Computed values

[hybrid DFT (HSE06)] monoclinic ZnGaInO₄ (P2/m), Zn(Ga)-Zn(Ga) associate, Ga and Zn ordered in rows, charge 0, spin 1, about C2h symmetry, nucleus: In with 6 O at 2.16 to 2.21 Å, 3.27 Å from the atom with the most spin, mean of 2 alike (remark: the isotropic part lacks core polarization): smallest-magnitude principal component of the indium-115 hyperfine interaction = -8.00 MHz, A(¹¹⁵In) principal value (second largest in magnitude) = -8.05 MHz, largest-magnitude principal value of the ¹¹⁵In hyperfine tensor = -8.17 MHz
[hybrid DFT (HSE06)] bixbyite In2O3 (Ia-3), Ni on In's site, charge 0, spin 1/2, on the In site with 6 O at a mean 2.18 Å, about Ci symmetry, nucleus: In with 6 O at 2.13 to 2.24 Å, 3.27 Å from the atom with the most spin, mean of 2 alike (remark: the isotropic part lacks core polarization): smallest-magnitude principal component of the indium-115 hyperfine interaction = 10.8 MHz, A(¹¹⁵In) principal value (second largest in magnitude) = 11.1 MHz, largest-magnitude principal value of the ¹¹⁵In hyperfine tensor = 12.4 MHz